First-principles data

CuAuBe4 in F-43m, 197Au Mössbauer spectrum by r²SCAN -> gold quadrupole splitting Δ 0.00 mm/s
LaAuZn2 in F-43m, 197Au Mössbauer spectrum by r²SCAN -> gold quadrupole splitting Δ 0.00 mm/s
BaSrAgAu in F-43m, 197Au Mössbauer spectrum by r²SCAN -> gold quadrupole splitting Δ 0.00 mm/s
LaYAgAu in No. 216, 197Au Mössbauer spectrum by r²SCAN -> gold quadrupole splitting Δ 0.00 mm/s
MgPtAuIn in F-43m, 197Au Mössbauer spectrum by r²SCAN -> gold quadrupole splitting Δ 0.00 mm/s
YScPtAu in F-43m, 197Au Mössbauer spectrum by r²SCAN -> gold quadrupole splitting Δ 0.00 mm/s
MgHfAgAu in F-43m, 197Au Mössbauer spectrum by r²SCAN -> gold quadrupole splitting Δ 0.00 mm/s
MgAuIn in No. 216, 197Au Mössbauer spectrum by r²SCAN -> gold quadrupole splitting Δ 0.00 mm/s
AuIn5S8 in F-43m, 197Au Mössbauer spectrum by r²SCAN -> gold quadrupole splitting Δ 0.00 mm/s
YScAuZn in No. 216, 197Au Mössbauer spectrum by r²SCAN -> gold quadrupole splitting Δ 0.00 mm/s
Sc2RuAu in No. 225, 197Au Mössbauer spectrum by r²SCAN -> gold quadrupole splitting Δ 0.00 mm/s
Ba2CaAuO6 in No. 225, 197Au Mössbauer spectrum by r²SCAN -> gold quadrupole splitting Δ 0.00 mm/s
Y2AuIn in No. 225, 197Au Mössbauer spectrum by r²SCAN -> gold quadrupole splitting Δ 0.00 mm/s
Ni6AuZnN2 in No. 225, 197Au Mössbauer spectrum by r²SCAN -> gold quadrupole splitting Δ 0.00 mm/s
PdAuSi in No. 216, 197Au Mössbauer spectrum by r²SCAN -> gold quadrupole splitting Δ 0.00 mm/s
MnCuAuZn in F-43m, 197Au Mössbauer spectrum by r²SCAN -> gold quadrupole splitting Δ 0.00 mm/s
NbNi4Au in F-43m, 197Au Mössbauer spectrum by r²SCAN -> gold quadrupole splitting Δ 0.00 mm/s
Y3AuN in No. 221, 197Au Mössbauer spectrum by r²SCAN -> gold quadrupole splitting Δ 0.00 mm/s
YPdAgAu in F-43m, 197Au Mössbauer spectrum by r²SCAN -> gold quadrupole splitting Δ 0.00 mm/s
Ni3AuN in Pm-3m, 197Au Mössbauer spectrum by r²SCAN -> gold quadrupole splitting Δ 0.00 mm/s